DFT results

compound, case, functional, remark, "H-N distance (broken bond, in the product) [Å]", "H-N Mayer bond order (broken bond, in the product)", Ru-H distance (new bond in the product) [Å], Ru-H Mayer bond order (new bond in the product), Ru-N distance (new bond in the product) [Å], Ru-N Mayer bond order (new bond in the product)
gas-phase reaction Ru(acac)2(CO) + SiH3NHSiH3 → RuH(N(SiH3)2)(acac)2(CO), second reactant: a molecular model of an imide bridge; surface modeled: silicon nitride; acac: acetylacetonate, ωB97X-D3(BJ), "a species has a lower, rearranged form; the path may end in a higher isomer of the product", 3.25, 0.00, 1.59, 0.68, 2.06, 0.72